compound  theory  remark  relative stability of substitutional Si (energy above the lowest-energy Si state there) [eV]  energy of the Si_Cu–V_Cu pair relative to the most stable Si state there [eV]
Si diffusion in bulk Cu  RPBE  the same calculation in r2SCAN missed its lab check  0.00  0.91